First-principles data

| formula | symmetry | system | functional | result |
|---|---|---|---|---|
| tetragonal Cu2MgSiTe4 | #121 | - | r2SCAN+rVV10 | shear modulus 22 GPa; Young's modulus 59 GPa |
| trigonal Tl3ScSi2Te6 | #163 | temperature: 300 | r2SCAN+rVV10 | lattice thermal conductivity in its best direction at 300 K by the Boltzmann equation in r2SCAN 0.51 W/(m K); mean lattice thermal conductivity with one isotope of each element at 300 K by the Boltzmann equation in r2SCAN 0.47 W/(m K); share of the heat-carrying phonons' scattering that is by four-phonon collisions at 300 K by the Boltzmann equation in r2SCAN 12.0 %; free path beyond which half of the heat is carried at 300 K by the Boltzmann equation in r2SCAN 20.4 nm; lattice thermal conductivity along a at 300 K by the Boltzmann equation in r2SCAN 0.51 W/(m K); lattice thermal conductivity along b at 300 K by the Boltzmann equation in r2SCAN 0.51 W/(m K) |
| rhombohedral Y14Cu2P6S7 | #166 | - | r2SCAN | calculated band gap 0.0 eV |
| monoclinic Pm2Si2O7 | #14 | - | r2SCAN | formation energy -3.5 eV/atom |
| orthorhombic Ru2Ir2BeSi2 | #62 | - | r2SCAN | volume 12 Å³/atom |
| LiHf3N4 | Pm-3m | - | r2SCAN | spin polarisation of the current, negative for the minority spin 0.00 %; lowest plasma frequency of any direction 5.34 eV; highest plasma frequency of any direction 5.34 eV; resistivity times mean free path 17.7 10⁻¹⁶ Ω m²; resistivity times mean free path, along the best axis 17.7 10⁻¹⁶ Ω m²; resistivity times mean free path, along the worst axis 17.7 10⁻¹⁶ Ω m² |
| LaBeSbO5 | C2/c | - | DD-r2SCANH with spin-orbit coupling | excess of the least direct gap over the band gap by DD-r2SCANH 0.23 eV |
| monoclinic Cs2SrVO4 | #11 | - | r2SCAN+U | net magnetic moment 0.0 μB/atom |
| orthorhombic Cs5SiBiAs2 | #62 | - | Boltzmann equation in r2SCAN | share of the lattice thermal conductivity that is tunnelling between modes at 300 K by the Boltzmann equation in r2SCAN 53.81 %; ratio of the best direction's lattice thermal conductivity to the worst's at 300 K by the Boltzmann equation in r2SCAN 1.65; lattice thermal conductivity in its worst direction at 300 K by the Boltzmann equation in r2SCAN 0.17 W/(m K); mean width of the phonons, as a share of their frequency, at 300 K by the Boltzmann equation in r2SCAN 6.54 %; mean lattice thermal conductivity in r2SCAN at 300 K 0.22 W/(m K) |
| rhombohedral Li2Mg12ScAlO16 | #166 | - | r2SCAN+rVV10 | density 3.58 g/cm³; energy above competing phases 16 meV/atom; cohesive energy 5.50 eV/atom |
| tetragonal Zn2MnF6 | #87 | - | r2SCAN+U | calculated least direct gap 3.07 eV |
| orthorhombic AgGa2AsS2 | #58 | - | r2SCAN | formation energy -0.5 eV/atom |